DFT results

MACE-MPA-0 (machine-learned potential) predicts that hexagonal Y2Co2Te [No. 187] has an elastic constant C44 of 35.07 GPa, a Poisson's ratio (Hill) of 0.310, a longitudinal sound speed in the polycrystalline material of 4.378 km/s, a S-wave velocity of the polycrystalline material of 2.299 km/s and a Debye temperature derived from elastic moduli of 271.5 K. PBEsol predicts that cubic LiAu2Si [No. 225] has an elastic constant C44 of 52.31 GPa, an isotropically averaged Drude plasma energy of 6.741 eV, an orientationally averaged ρλ figure of merit of 10.92 10⁻¹⁶ Ω m² and a Poisson's ratio (Hill) of 0.385. MACE-MPA-0 (machine-learned potential) predicts that rhombohedral SrCu2Cd [No. 166] has an elastic constant C44 of 13.43 GPa, a Poisson's ratio (Hill) of 0.309, a longitudinal sound speed in the polycrystalline material of 3.127 km/s, a S-wave velocity of the polycrystalline material of 1.645 km/s and a Debye temperature derived from elastic moduli of 191.2 K. MACE-MPA-0 (machine-learned potential) predicts that ZrAg2Au [I4/mmm] has an elastic constant C44 of 50.22 GPa, a Poisson's ratio (Hill) of 0.373, a longitudinal sound speed in the polycrystalline material of 3.716 km/s, a S-wave velocity of the polycrystalline material of 1.672 km/s and a Debye temperature derived from elastic moduli of 212.3 K. SevenNet-l3i5 (machine-learned potential) predicts that Ga7N2P5 [R3m] has an elastic constant C44 of 38.12 GPa, a Poisson's ratio (Hill) of 0.302, a Vickers hardness predicted by an empirical model of 5.999 GPa, a longitudinal sound speed in the polycrystalline material of 5.649 km/s, a S-wave velocity of the polycrystalline material of 3.011 km/s and a Debye temperature derived from elastic moduli of 381.0 K. PET-MAD-S 1.6 (machine-learned potential) predicts that rhombohedral Ge2SnN4 [No. 160] has an elastic constant C44 of 118.6 GPa, a Poisson's ratio (Hill) of 0.247, a Vickers hardness predicted by an empirical model of 19.48 GPa, a longitudinal sound speed in the polycrystalline material of 7.463 km/s, a S-wave velocity of the polycrystalline material of 4.328 km/s and a Debye temperature derived from elastic moduli of 642.6 K. PET-OMat-S (machine-learned potential) predicts that tetragonal YHfGe [No. 129] has an elastic constant C44 of 47.51 GPa, a Poisson's ratio (Hill) of 0.289, a longitudinal sound speed in the polycrystalline material of 4.079 km/s, a S-wave velocity of the polycrystalline material of 2.223 km/s and a Debye temperature derived from elastic moduli of 260.5 K. SevenNet-0 (machine-learned potential) predicts that tetragonal Sr5Sb2OTe [No. 123] has an elastic constant C44 of 6.15 GPa, a Poisson's ratio (Hill) of 0.342, a longitudinal sound speed in the polycrystalline material of 3.413 km/s, a S-wave velocity of the polycrystalline material of 1.674 km/s and a Debye temperature derived from elastic moduli of 174.7 K. PET-OMAD-S (machine-learned potential) gives LuGaB2O6 [R-3] an elastic constant C44 of 61.67 GPa, a Poisson's ratio (Hill) of 0.299, a longitudinal sound speed in the polycrystalline material of 6.313 km/s, a S-wave velocity of the polycrystalline material of 3.383 km/s and a Debye temperature derived from elastic moduli of 521.8 K. PET-MAD-S 1.6+D3(BJ) (machine-learned potential) gives LiBa2CuP2 [P-6m2] an elastic constant C44 of 36.72 GPa, a Poisson's ratio (Hill) of 0.226, a longitudinal sound speed in the polycrystalline material of 4.540 km/s, a S-wave velocity of the polycrystalline material of 2.701 km/s and a Debye temperature derived from elastic moduli of 310.1 K. LDA predicts that tetragonal AgCuZnSnTe4 [No. 82] has an elastic constant C44 of 27.57 GPa, a Poisson's ratio (Hill) of 0.337, a longitudinal sound speed in the polycrystalline material of 3.598 km/s, a S-wave velocity of the polycrystalline material of 1.785 km/s and a Debye temperature derived from elastic moduli of 194.0 K. PBEsol predicts that wurtzite BAs [No. 186] has an elastic constant C44 of 107.0 GPa, a frequency of the highest optical mode at Γ in the computed cell of 711.4 cm-1, a Poisson's ratio (Hill) of 0.149, a longitudinal sound speed in the polycrystalline material of 7.751 km/s, a S-wave velocity of the polycrystalline material of 4.980 km/s and a Debye temperature derived from elastic moduli of 681.9 K. When BAs (cubic, F-43m) is measured, the Poisson's ratio is 0.22. When BAs (zincblende, F-43m) is measured, the Debye temperature is 800 K.